Simulation summary

When YInSc₅N₇ in No. 8 is calculated with PBEsol, the atomic volume is 11.8 Å³/atom. When GeSi3O8 in P3 (-1% biaxial strain in the (10-10) plane) is calculated with PBE, the calculated bandgap is 4.44 eV.